formula  case  method  new Zn-As bond length in the product [angstrom]  new C-Ga bond length in the product [angstrom]
GaAs(110) clean surface  reaction Zn(C2H5)2(g) → ZnC2H5* + C2H5* (dissociative adsorption; ZnC2H5 goes to the As atom and C2H5 to the Ga atom) at two bonded surface atoms (bare Ga and bare As), 1.35 nm² cell  r2SCAN+rVV10  2.35  1.99